compound	symmetry	system	method	smallest direct quasiparticle gap from G0W0 on top of HSE06 [eV]	excess of the smallest direct quasiparticle bandgap over the fundamental one in one-shot GW from HSE06 [eV]
TaOCl2	C2/m	-	G0W0 from HSE06	2.78	0.08
KN2(NH2)	Cmme	start: HSE06	G0W0 from HSE06	5.83	0.05
Rb2O2	P42/mnm	start: HSE06	G0W0 from HSE06	4.14	0.00
HgSc2Se4	Fd-3m	start: HSE06	G0W0 from HSE06	1.07	0.00
BaPtF4	I4/mcm	-	G0W0 from HSE06	6.72	0.00
CsCaBi	P4/nmm	start: HSE06	G0W0 from HSE06	2.29	0.13
LiSrAs	P63/mmc	start: HSE06	G0W0 from HSE06	2.43	0.00